Calculations on a surface Si atom (bonded to Cl and 3 Ge; 2.0 Å below the surface's top heavy atom) of chlorine-passivated Si0.5Ge0.5(100)-2×1 surface (one Cl on each dimer atom) with PBEsol ΔSCF on r²SCAN+rVV10 geometries (remark: one random arrangement of the alloy) yield a core-level Si 2p3/2 binding energy (from the vacuum level, calibrated to one measured line) of 106.09 eV and a core-level Si 2p3/2 binding-energy shift (relative to the substrate's own line) of 0.73 eV.
With r2SCAN, we obtain for a Zn atom (bonded to 4 O at 1.94 to 2.08 Å) in amorphous oxide with a metal composition of In:Ga:Zn = 2:1:2 (no defects, quench #4) (remark: such values missed their lab check; a learned potential made the glass) a quadrupole coupling C_Q of ⁶⁷Zn of -24.8 MHz and a field-gradient asymmetry η of 0.49.
With rev-vdW-DF2, we obtain for Rh(CH2CHCHCH)_ads → Rh_ads + CH2CHCHCH_ads on rhodium (111) (remark: this method puts whole depositions too far uphill) a reaction energy (each species adsorbed separately) of 0.23 eV.
With r²SCAN + T-matrix and Boltzmann transport, we obtain for Ti_i in diamond cubic silicon (net charge: +1, unpaired electrons: 3, free-carrier scattering omitted) (remark: this method missed its lab check on dopants that give free carriers; leaves out scattering by the defect's spin or reorientation) a lattice thermal conductivity at 300 K (1e17 defects/cm³) of 165 W/(m K), a lattice thermal conductivity at 300 K (1e18 defects/cm³) of 163 W/(m K), a lattice thermal conductivity at 300 K (1e19 defects/cm³) of 150 W/(m K), a lattice thermal conductivity at 300 K (1e20 defects/cm³) of 98.0 W/(m K) and a lattice thermal conductivity at 300 K (1e21 defects/cm³) of 40.1 W/(m K).